Relaxed structures from a DFT study of the gas-phase ligand exchange TaI5 + Al(N(CH3)2)3 → Ta(N(CH3)2)I4 + Al(N(CH3)2)2I

They can include metastable forms and fragments. Learned potentials proposed many of the starting structures.

The products' complex (1 Al, 6 C, 18 H, 5 I, 3 N and 1 Ta atoms, singlet), relaxed in ωB97X-D3(BJ):
34
pbc="F F F"
Ta -0.045 1.736 3.077
I -1.835 0.683 1.228
I 1.516 2.976 4.836
I -0.428 -0.303 4.636
I 0.79 -2.46 1.418
I -1.698 3.798 3.074
Al -0.5 -1.193 -0.31
C 1.915 -0.457 -1.708
H 2.341 -1.185 -1.001
H 2.525 0.47 -1.648
H 2.057 -0.862 -2.73
N 0.522 -0.208 -1.407
C -0.09 0.724 -2.333
H -0.048 0.367 -3.382
H -1.151 0.887 -2.081
H 0.408 1.716 -2.315
C 1.331 2.452 0.637
H 1.267 1.818 -0.26
H 2.236 3.08 0.618
H 0.45 3.111 0.657
N 1.353 1.591 1.817
C 2.563 0.801 1.998
H 2.443 0.101 2.834
H 2.765 0.217 1.088
H 3.405 1.481 2.215
C -2.939 -2.621 -0.066
H -2.611 -2.583 0.986
H -3.086 -3.689 -0.322
H -3.931 -2.128 -0.125
N -1.965 -1.992 -0.93
C -2.317 -2.064 -2.33
H -2.446 -3.113 -2.666
H -1.529 -1.616 -2.954
H -3.266 -1.534 -2.552

An intermediate (1 Al, 6 C, 18 H, 5 I, 3 N and 1 Ta atoms, singlet), relaxed in ωB97X-D3(BJ):
34
pbc="F F F"
Ta -1.071 -2.418 1.731
I 0.808 -4.019 2.593
I -2.837 -0.397 0.768
I -3.154 -3.87 2.505
I -1.231 -1.066 4.025
I -1.322 -3.468 -0.688
Al -0.493 0.291 -0.162
C -0.44 2.46 1.729
H 0.477 2.821 2.24
H -1.153 3.308 1.705
H -0.895 1.686 2.366
N -0.175 1.959 0.398
C 0.212 3.016 -0.515
H -0.542 3.828 -0.541
H 0.314 2.631 -1.54
H 1.178 3.481 -0.229
C 1.497 -1.661 -0.009
H 2.076 -2.435 0.518
H 1.011 -2.103 -0.881
H 2.197 -0.885 -0.355
N 0.499 -1.05 0.913
C 1.322 -0.336 1.932
H 0.703 0.28 2.585
H 2.041 0.323 1.423
H 1.871 -1.065 2.549
C 0.817 0.201 -2.653
H 0.666 0.928 -3.477
H 1.602 0.619 -2.001
H 1.225 -0.725 -3.11
N -0.408 -0.043 -1.919
C -1.475 -0.48 -2.79
H -1.715 0.282 -3.559
H -1.212 -1.414 -3.328
H -2.394 -0.68 -2.221

The reactants' complex (1 Al, 6 C, 18 H, 5 I, 3 N and 1 Ta atoms, singlet), relaxed in ωB97X-D3(BJ):
34
pbc="F F F"
Ta -1.078 1.596 -3.184
I -1.393 1.34 -5.71
I -3.331 0.921 -2.013
I -1.792 4.119 -2.898
I 1.401 2.35 -2.734
I -0.238 -0.867 -2.624
Al 0.189 -0.333 0.518
C 2.839 -0.679 -0.463
H 3.239 -0.117 -1.332
H 3.707 -0.999 0.148
H 2.358 -1.589 -0.854
N 1.902 0.11 0.307
C 2.514 1.286 0.887
H 3.369 1.02 1.54
H 1.79 1.84 1.504
H 2.9 1.982 0.115
C -2.181 0.663 1.711
H -3.117 0.943 1.185
H -2.243 -0.406 1.966
H -2.163 1.231 2.662
N -1.007 0.935 0.906
C -0.857 2.349 0.639
H 0.017 2.54 -0.001
H -0.723 2.938 1.568
H -1.745 2.766 0.124
C 0.641 -3.09 1.052
H 0.837 -3.794 0.216
H 1.608 -2.662 1.36
H 0.26 -3.694 1.899
N -0.286 -2.043 0.68
C -1.581 -2.556 0.291
H -1.506 -3.274 -0.552
H -2.087 -3.085 1.124
H -2.244 -1.74 -0.038
